First-principles data

With vdW-DF2, we obtain for CuNaKRbF<sub>6</sub> (space group F-43m) a total magnetic moment per atom of 0.20 μB per atom.